Simulation summary

non-crystalline SiO2-doped SnO2 (24 mol% SiO2) by DFT-r2SCAN (remark: a learned potential made the glass) => DC dielectric constant 12.4
amorphous Si45C39N16 at 2.355 g/cm³ by DFT-r2SCAN (remark: a learned potential made the glass) => DC dielectric constant 9.84
non-crystalline Ta2O5-HfO2-TiO2 (molar ratio 53.8:26.2:20) by DFT-r2SCAN (remark: a learned potential made the glass) => DC dielectric constant 18.1
amorphous La38Ti30Hf17Nb15 oxide by DFT-r2SCAN (remark: a learned potential made the glass) => DC dielectric constant 24.1
non-crystalline ZrO2-Sc2O3-Ta2O5-Y2O3 (molar ratio 60.1:20.3:12.6:7) by DFT-r2SCAN (remark: a learned potential made the glass) => DC dielectric constant 21.0
non-crystalline Y2O3-TiO2-HfO2-SiO2 (molar ratio 22.7:38:23.3:16) by DFT-r2SCAN (remark: a learned potential made the glass) => DC dielectric constant 18.0
non-crystalline TiO2-PbO (molar ratio 87:13) by DFT-r2SCAN (remark: a learned potential made the glass) => DC dielectric constant 28.9
non-crystalline Al2O3-SiO2 (molar ratio 72.4:27.6) by DFT-r2SCAN (remark: a learned potential made the glass) => DC dielectric constant 7.81
amorphous Sn51Zn35In14 oxide by DFT-r2SCAN (remark: a learned potential made the glass) => DC dielectric constant 14.8
amorphous Ge16Se62Te22 by DFT-r2SCAN (remark: a learned potential made the glass) => DC dielectric constant 12.1
non-crystalline In2O3-SnO2-Ga2O3 (47.3 mol% SnO2 and 4.6 mol% Ga2O3, balance In2O3) by DFT-r2SCAN (remark: a learned potential made the glass) => DC dielectric constant 15.9
amorphous Ta59La36Hf5 oxide by DFT-r2SCAN (remark: a learned potential made the glass) => DC dielectric constant 20.1
non-crystalline Te61Si39 by DFT-r2SCAN (remark: a learned potential made the glass) => DC dielectric constant 11.3
amorphous Y94Hf6 oxide by DFT-r2SCAN (remark: a learned potential made the glass) => DC dielectric constant 18.2
amorphous Ge42Se29Te29 by DFT-r2SCAN (remark: a learned potential made the glass) => DC dielectric constant 21.4
non-crystalline Si50Se33Ge17 by DFT-r2SCAN (remark: a learned potential made the glass) => DC dielectric constant 12.2
non-crystalline HfO2-SiO2-Y2O3-La2O3 (molar ratio 58.3:27.4:10.9:3.4) by DFT-r2SCAN (remark: a learned potential made the glass) => DC dielectric constant 15.7
amorphous Sn53In20W18Al9 oxide by DFT-r2SCAN (remark: a learned potential made the glass) => DC dielectric constant 16.3
amorphous Sb40Se31Te29 by DFT-r2SCAN (remark: a learned potential made the glass) => DC dielectric constant 36.8
non-crystalline Si0.53N0.11H0.36 (ρ = 2.211 g/cm³) by DFT-r2SCAN (remark: a learned potential made the glass) => DC dielectric constant 11.5
non-crystalline La2O3-doped Al2O3 (5 mol% La2O3) by DFT-r2SCAN (remark: a learned potential made the glass) => DC dielectric constant 9.29
amorphous Ta80Si9Al6Hf5 oxide by DFT-r2SCAN (remark: a learned potential made the glass) => DC dielectric constant 16.2
non-crystalline Al2O3-BaO (molar ratio 60:40) by DFT-r2SCAN (remark: a learned potential made the glass) => DC dielectric constant 10.2
amorphous Sb38Ge25Se37 by DFT-r2SCAN (remark: a learned potential made the glass) => DC dielectric constant 29.6